Simulation summary

* CaAg2Ge2 in I4/mmm, tetragonal, (112) slab: DFT-PBEsol WF 4.29 eV